[at 0 K, r2SCAN] GaPO4 (C2221): largest clamped Pockels coefficient r = 1.01 pm/V, largest clamped n³r over the permittivity along the field = 0.88 pm/V, clamped n³r in the best direction = 3.9 pm/V
[at 0 K, r2SCAN] half-Heusler LiZnN: largest clamped Pockels coefficient r = 5.79 pm/V, clamped n³r in the best direction = 94.5 pm/V, largest clamped n³r over the permittivity along the field = 6.49 pm/V